| Compound | Space group | Case | Method | Result |
|---|---|---|---|---|
| Ni6Fe6CoMn3 | I4mm | ε = +3% along [001], all other strain components zero | PBEsol | average nearest-neighbor distance ⟨d_NN⟩ 2.434 Å; shortest Mn–neighbor distance in the first coordination shell 2.437 Å; longest Mn–X distance (X = first-shell neighbor) 2.663 Å |
| RbCrSe2 | R-3m | on the lattice of CsCrSe2 | PBEsol | average nearest-neighbor distance ⟨d_NN⟩ 2.794 Å; average distance from the Rb site to its 12 nearest neighbors 3.646 Å |
| Mo3GaC2 | P63/mmc | on the lattice of Cr3GaC2 | r2SCAN | average nearest-neighbor distance ⟨d_NN⟩ 2.134 Å; mean first-shell distance at the Mo site 2.073 Å |
| Lu5SbBi4 | I4/m | at the lattice parameters of Y5SbBi4 | r2SCAN | average nearest-neighbor distance ⟨d_NN⟩ 3.129 Å; average distance from the Lu site to its 6 nearest neighbors 3.149 Å |